When holes in NbS3-I (P-1) is calculated with HSE06 with spin–orbit coupling, the Seebeck coefficient (1e+18 cm⁻³ doping, 300 K) is 680 uV/K, the Seebeck coefficient (1e+19 cm⁻³ doping, 300 K) is 482 uV/K, the Seebeck coefficient (1e+20 cm⁻³ doping, 300 K) is 285 uV/K and the Seebeck coefficient (1e+21 cm⁻³ doping, 300 K) is 99 uV/K.

When hole carriers in monoclinic La$_2$Si$_2$O$_7$ (C2/m, No. 12) is calculated with r2SCAN with spin–orbit coupling, the Seebeck coefficient (1e+18 cm⁻³ doping, 300 K) is 682 uV/K, the Seebeck coefficient (1e+19 cm⁻³ doping, 300 K) is 485 uV/K, the Seebeck coefficient (1e+20 cm⁻³ doping, 300 K) is 292 uV/K and the Seebeck coefficient (1e+21 cm⁻³ doping, 300 K) is 127 uV/K.

We ran r2SCAN with spin–orbit coupling on conduction-band electrons in monoclinic LaCuTeS (P2$_1$/c, No. 14) (remark: The undoped crystal's own electrons and holes change the coefficient by 10 μV/K or more up to 10¹⁸ per cm³ at 600 K and up to 10¹⁹ at 900 K, and the second set's often at heavier doping and lower temperature too. Those values hang on the gap, and on giving electrons and holes the same relaxation time. r2SCAN usually makes a gap too narrow. HSE06 gives these bands a gap of 0.87 eV) and found that its Seebeck coefficient (1e+18 cm⁻³ doping, 300 K) is -428 uV/K, its Seebeck coefficient (1e+19 cm⁻³ doping, 300 K) is -236 uV/K, its Seebeck coefficient (1e+20 cm⁻³ doping, 300 K) is -86 uV/K and its Seebeck coefficient (1e+21 cm⁻³ doping, 300 K) is -22 uV/K.

When hole carriers in orthorhombic SnICl (Pnma, No. 62) is calculated with r2SCAN with spin–orbit coupling, the Seebeck coefficient (1e+18 cm⁻³ doping, 300 K) is 681 uV/K, the Seebeck coefficient (1e+19 cm⁻³ doping, 300 K) is 483 uV/K, the Seebeck coefficient (1e+20 cm⁻³ doping, 300 K) is 286 uV/K and the Seebeck coefficient (1e+21 cm⁻³ doping, 300 K) is 104 uV/K.

We ran HSE06 with spin–orbit coupling on hole carriers in orthorhombic Na$_2$Mg$_2$RuH$_8$ (Pbam, No. 55) and found that its Seebeck coefficient (1e+18 cm⁻³ doping, 300 K) is 678 uV/K, its Seebeck coefficient (1e+19 cm⁻³ doping, 300 K) is 480 uV/K, its Seebeck coefficient (1e+20 cm⁻³ doping, 300 K) is 283 uV/K and its Seebeck coefficient (1e+21 cm⁻³ doping, 300 K) is 97 uV/K.

When holes in CuInZrS3 (Cmcm) is calculated with HSE06 with spin–orbit coupling, the Seebeck coefficient (1e+18 cm⁻³ doping, 300 K) is 489 uV/K, the Seebeck coefficient (1e+19 cm⁻³ doping, 300 K) is 293 uV/K, the Seebeck coefficient (1e+20 cm⁻³ doping, 300 K) is 119 uV/K and the Seebeck coefficient (1e+21 cm⁻³ doping, 300 K) is 21 uV/K.

We ran HSE06 with spin–orbit coupling on electrons in Ag2TiF6 (P42/mnm) (remark: The electrons are so heavy that they may hop rather than move in bands, which the calculation assumes) and found that its Seebeck coefficient (1e+18 cm⁻³ doping, 300 K) is -686 uV/K, its Seebeck coefficient (1e+19 cm⁻³ doping, 300 K) is -488 uV/K, its Seebeck coefficient (1e+20 cm⁻³ doping, 300 K) is -294 uV/K and its Seebeck coefficient (1e+21 cm⁻³ doping, 300 K) is -122 uV/K.

We ran HSE06 with spin–orbit coupling on conduction-band electrons in monoclinic InSbSe$_4$ (P2/m, No. 10) and found that its Seebeck coefficient (1e+18 cm⁻³ doping, 300 K) is -99 uV/K, its Seebeck coefficient (1e+19 cm⁻³ doping, 300 K) is -212 uV/K and its Seebeck coefficient (1e+20 cm⁻³ doping, 300 K) is -83 uV/K.

We ran HSE06 with spin–orbit coupling on hole carriers in marcasite-type RuP$_2$ and found that its Seebeck coefficient (1e+18 cm⁻³ doping, 300 K) is 503 uV/K, its Seebeck coefficient (1e+19 cm⁻³ doping, 300 K) is 308 uV/K, its Seebeck coefficient (1e+20 cm⁻³ doping, 300 K) is 135 uV/K and its Seebeck coefficient (1e+21 cm⁻³ doping, 300 K) is 42 uV/K.

When holes in Cs2Al2O(AsO4)2 (P-1) is calculated with HSE06 with spin–orbit coupling (remark: The holes are so heavy that they may hop rather than move in bands, which the calculation assumes), the Seebeck coefficient (1e+18 cm⁻³ doping, 300 K) is 776 uV/K, the Seebeck coefficient (1e+19 cm⁻³ doping, 300 K) is 578 uV/K, the Seebeck coefficient (1e+20 cm⁻³ doping, 300 K) is 380 uV/K and the Seebeck coefficient (1e+21 cm⁻³ doping, 300 K) is 181 uV/K.

When electrons in ZrP2O7 (Pnnm) is calculated with r2SCAN with spin–orbit coupling, the Seebeck coefficient (1e+18 cm⁻³ doping, 300 K) is -487 uV/K, the Seebeck coefficient (1e+19 cm⁻³ doping, 300 K) is -292 uV/K, the Seebeck coefficient (1e+20 cm⁻³ doping, 300 K) is -121 uV/K and the Seebeck coefficient (1e+21 cm⁻³ doping, 300 K) is -64 uV/K.

When hole carriers in orthorhombic ordered W$_{0.5}$Mo$_{0.5}$S$_2$ (Amm2, No. 38) is calculated with HSE06 with spin–orbit coupling, the Seebeck coefficient (1e+18 cm⁻³ doping, 300 K) is 449 uV/K, the Seebeck coefficient (1e+19 cm⁻³ doping, 300 K) is 255 uV/K, the Seebeck coefficient (1e+20 cm⁻³ doping, 300 K) is 94 uV/K and the Seebeck coefficient (1e+21 cm⁻³ doping, 300 K) is 34 uV/K.

When holes in K2TiHF7 (P21/m) is calculated with HSE06 with spin–orbit coupling (remark: The holes are so heavy that they may hop rather than move in bands, which the calculation assumes), the Seebeck coefficient (1e+18 cm⁻³ doping, 300 K) is 858 uV/K, the Seebeck coefficient (1e+19 cm⁻³ doping, 300 K) is 659 uV/K, the Seebeck coefficient (1e+20 cm⁻³ doping, 300 K) is 461 uV/K and the Seebeck coefficient (1e+21 cm⁻³ doping, 300 K) is 260 uV/K.

When conduction-band electrons in orthorhombic SbN$_2$F$_5$ (Immm, No. 71) is calculated with r2SCAN with spin–orbit coupling, the Seebeck coefficient (1e+18 cm⁻³ doping, 300 K) is -539 uV/K, the Seebeck coefficient (1e+19 cm⁻³ doping, 300 K) is -342 uV/K, the Seebeck coefficient (1e+20 cm⁻³ doping, 300 K) is -160 uV/K and the Seebeck coefficient (1e+21 cm⁻³ doping, 300 K) is -50 uV/K.

When electrons in NaZn(SO4)F (C2/c) is calculated with HSE06 with spin–orbit coupling, the Seebeck coefficient (1e+18 cm⁻³ doping, 300 K) is -406 uV/K, the Seebeck coefficient (1e+19 cm⁻³ doping, 300 K) is -215 uV/K and the Seebeck coefficient (1e+20 cm⁻³ doping, 300 K) is -69 uV/K.

We ran HSE06 with spin–orbit coupling on electrons in KC3O4N3 (C2/m) and found that its Seebeck coefficient (1e+18 cm⁻³ doping, 300 K) is -567 uV/K, its Seebeck coefficient (1e+19 cm⁻³ doping, 300 K) is -370 uV/K, its Seebeck coefficient (1e+20 cm⁻³ doping, 300 K) is -184 uV/K and its Seebeck coefficient (1e+21 cm⁻³ doping, 300 K) is -58 uV/K.

We ran HSE06 with spin–orbit coupling on conduction-band electrons in trigonal ordered Mg$_{0.5}$Hg$_{0.5}$Se (P3m1, No. 156) and found that its Seebeck coefficient (1e+18 cm⁻³ doping, 300 K) is -211 uV/K and its Seebeck coefficient (1e+19 cm⁻³ doping, 300 K) is -71 uV/K.

When conduction-band electrons in hexagonal K$_2$Se$_2$ (P-62m, No. 189) is calculated with r2SCAN with spin–orbit coupling (remark: The undoped crystal's own electrons and holes change the coefficient by 10 μV/K or more up to 10¹⁸ per cm³ at 900 K, and the second set's often at heavier doping and lower temperature too. Those values hang on the gap, and on giving electrons and holes the same relaxation time. r2SCAN usually makes a gap too narrow. HSE06 gives these bands a gap of 1.54 eV), the Seebeck coefficient (1e+18 cm⁻³ doping, 300 K) is -501 uV/K, the Seebeck coefficient (1e+19 cm⁻³ doping, 300 K) is -307 uV/K, the Seebeck coefficient (1e+20 cm⁻³ doping, 300 K) is -144 uV/K and the Seebeck coefficient (1e+21 cm⁻³ doping, 300 K) is -68 uV/K.

When conduction-band electrons in hexagonal LaTiGe$_3$ (P6$_3$/mmc, No. 194) is calculated with r2SCAN with spin–orbit coupling (remark: The undoped crystal's own electrons and holes change the coefficient by 10 μV/K or more up to 10²¹ per cm³ at 300 K, up to 10²¹ at 600 K and up to 10²¹ at 900 K, and the second set's often at heavier doping and lower temperature too. Those values hang on the overlap, and on giving electrons and holes the same relaxation time. HSE06 gives these bands no gap), the Seebeck coefficient (1e+18 cm⁻³ doping, 300 K) is -6 uV/K, the Seebeck coefficient (1e+19 cm⁻³ doping, 300 K) is -6 uV/K, the Seebeck coefficient (1e+20 cm⁻³ doping, 300 K) is -7 uV/K and the Seebeck coefficient (1e+21 cm⁻³ doping, 300 K) is -11 uV/K.

We ran HSE06 with spin–orbit coupling on holes in K2ZnBr4 (P21) and found that its Seebeck coefficient (1e+18 cm⁻³ doping, 300 K) is 579 uV/K, its Seebeck coefficient (1e+19 cm⁻³ doping, 300 K) is 382 uV/K, its Seebeck coefficient (1e+20 cm⁻³ doping, 300 K) is 197 uV/K and its Seebeck coefficient (1e+21 cm⁻³ doping, 300 K) is 69 uV/K.

When hole carriers in tetragonal CsNaTe (P4/nmm, No. 129) is calculated with r2SCAN with spin–orbit coupling, the Seebeck coefficient (1e+18 cm⁻³ doping, 300 K) is 495 uV/K, the Seebeck coefficient (1e+19 cm⁻³ doping, 300 K) is 299 uV/K, the Seebeck coefficient (1e+20 cm⁻³ doping, 300 K) is 122 uV/K and the Seebeck coefficient (1e+21 cm⁻³ doping, 300 K) is 45 uV/K.

When electrons in cubic YOF (F-43m) is calculated with HSE06 with spin–orbit coupling, the Seebeck coefficient (1e+18 cm⁻³ doping, 300 K) is -674 uV/K, the Seebeck coefficient (1e+19 cm⁻³ doping, 300 K) is -476 uV/K, the Seebeck coefficient (1e+20 cm⁻³ doping, 300 K) is -281 uV/K and the Seebeck coefficient (1e+21 cm⁻³ doping, 300 K) is -112 uV/K.

We ran r2SCAN with spin–orbit coupling on conduction-band electrons in monoclinic C$_4$H$_6$ClCuN$_{10}$ (P2/c, No. 13) (remark: The undoped crystal's own electrons and holes change the coefficient by 10 μV/K or more up to 10¹⁸ per cm³ at 300 K, up to 10²⁰ at 600 K and up to 10²¹ at 900 K, and the second set's often at heavier doping and lower temperature too. Those values, of which some even have their sign reversed, hang on the gap, and on giving electrons and holes the same relaxation time. r2SCAN usually makes a gap too narrow. HSE06 gives these bands a gap of 1.34 eV; The electrons are so heavy that they may hop rather than move in bands, which the calculation assumes) and found that its Seebeck coefficient (1e+18 cm⁻³ doping, 300 K) is -648 uV/K, its Seebeck coefficient (1e+19 cm⁻³ doping, 300 K) is -497 uV/K, its Seebeck coefficient (1e+20 cm⁻³ doping, 300 K) is -300 uV/K and its Seebeck coefficient (1e+21 cm⁻³ doping, 300 K) is -103 uV/K.

We ran HSE06 with spin–orbit coupling on holes in Hf3N4 (C2/m) and found that its Seebeck coefficient (1e+18 cm⁻³ doping, 300 K) is 588 uV/K, its Seebeck coefficient (1e+19 cm⁻³ doping, 300 K) is 391 uV/K, its Seebeck coefficient (1e+20 cm⁻³ doping, 300 K) is 200 uV/K and its Seebeck coefficient (1e+21 cm⁻³ doping, 300 K) is 59 uV/K.

We ran r2SCAN with spin–orbit coupling on conduction-band electrons in tetragonal Rb$_2$HgO$_2$ (I4/mmm, No. 139) and found that its Seebeck coefficient (1e+18 cm⁻³ doping, 300 K) is -634 uV/K, its Seebeck coefficient (1e+19 cm⁻³ doping, 300 K) is -436 uV/K, its Seebeck coefficient (1e+20 cm⁻³ doping, 300 K) is -244 uV/K and its Seebeck coefficient (1e+21 cm⁻³ doping, 300 K) is -82 uV/K.

We ran r2SCAN with spin–orbit coupling on holes in ZnSeO3 (Pnma) and found that its Seebeck coefficient (1e+18 cm⁻³ doping, 300 K) is 678 uV/K, its Seebeck coefficient (1e+19 cm⁻³ doping, 300 K) is 480 uV/K, its Seebeck coefficient (1e+20 cm⁻³ doping, 300 K) is 286 uV/K and its Seebeck coefficient (1e+21 cm⁻³ doping, 300 K) is 125 uV/K.

We ran HSE06 with spin–orbit coupling on conduction-band electrons in cubic Ba$_2$ZrGeO$_6$ (Fm-3m, No. 225) and found that its Seebeck coefficient (1e+18 cm⁻³ doping, 300 K) is -528 uV/K, its Seebeck coefficient (1e+19 cm⁻³ doping, 300 K) is -335 uV/K, its Seebeck coefficient (1e+20 cm⁻³ doping, 300 K) is -174 uV/K and its Seebeck coefficient (1e+21 cm⁻³ doping, 300 K) is -71 uV/K.

When holes in BaGeS2 (P21/c) is calculated with HSE06 with spin–orbit coupling, the Seebeck coefficient (1e+18 cm⁻³ doping, 300 K) is 544 uV/K, the Seebeck coefficient (1e+19 cm⁻³ doping, 300 K) is 347 uV/K, the Seebeck coefficient (1e+20 cm⁻³ doping, 300 K) is 158 uV/K and the Seebeck coefficient (1e+21 cm⁻³ doping, 300 K) is 37 uV/K.

We ran r2SCAN with spin–orbit coupling on conduction-band electrons in monoclinic La$_3$Y$_{13}$O$_{24}$ (C2, No. 5) and found that its Seebeck coefficient (1e+18 cm⁻³ doping, 300 K) is -434 uV/K, its Seebeck coefficient (1e+19 cm⁻³ doping, 300 K) is -242 uV/K, its Seebeck coefficient (1e+20 cm⁻³ doping, 300 K) is -86 uV/K and its Seebeck coefficient (1e+21 cm⁻³ doping, 300 K) is -6 uV/K.

We ran HSE06 with spin–orbit coupling on conduction-band electrons in orthorhombic Ti$_3$GeO$_8$ (C222, No. 21) and found that its Seebeck coefficient (1e+18 cm⁻³ doping, 300 K) is -562 uV/K, its Seebeck coefficient (1e+19 cm⁻³ doping, 300 K) is -366 uV/K, its Seebeck coefficient (1e+20 cm⁻³ doping, 300 K) is -182 uV/K and its Seebeck coefficient (1e+21 cm⁻³ doping, 300 K) is -44 uV/K.

We ran r2SCAN with spin–orbit coupling on hole carriers in rhombohedral ordered GeTe$_{0.5}$Se$_{0.5}$ (R-3m, No. 166) (remark: The undoped crystal's own electrons and holes change the coefficient by 10 μV/K or more up to 10¹⁸ per cm³ at 600 K and up to 10¹⁹ at 900 K, and the second set's often at heavier doping and lower temperature too. Those values hang on the gap, and on giving electrons and holes the same relaxation time. r2SCAN usually makes a gap too narrow. HSE06 gives these bands a gap of 0.44 eV) and found that its Seebeck coefficient (1e+18 cm⁻³ doping, 300 K) is 205 uV/K, its Seebeck coefficient (1e+19 cm⁻³ doping, 300 K) is 82 uV/K and its Seebeck coefficient (1e+20 cm⁻³ doping, 300 K) is 66 uV/K.

When electrons in YAlSi (Cmcm) is calculated with r2SCAN with spin–orbit coupling (remark: The undoped crystal's own electrons and holes change the coefficient by 10 μV/K or more up to 10²¹ per cm³ at 300 K, up to 10²¹ at 600 K and up to 10²¹ at 900 K, and the second set's often at heavier doping and lower temperature too. Those values, of which some even have their sign reversed, hang on the overlap, and on giving electrons and holes the same relaxation time. r2SCAN can close a real gap), the Seebeck coefficient (1e+18 cm⁻³ doping, 300 K) is 4 uV/K, the Seebeck coefficient (1e+19 cm⁻³ doping, 300 K) is 4 uV/K, the Seebeck coefficient (1e+20 cm⁻³ doping, 300 K) is 5 uV/K and the Seebeck coefficient (1e+21 cm⁻³ doping, 300 K) is 5 uV/K.